Simulation summary

amorphous InGaZnO4, O atom (bonded to 1 In, 1 Ga and 2 Zn at 1.84 to 2.14 Å), defect-free, quenched sample 6
functional: r²SCAN with semicore states
remark: such values missed their lab check; a learned potential made the glass; the sign means little, as η is near 1
¹⁷O quadrupolar coupling constant C_Q: 2.39 MHz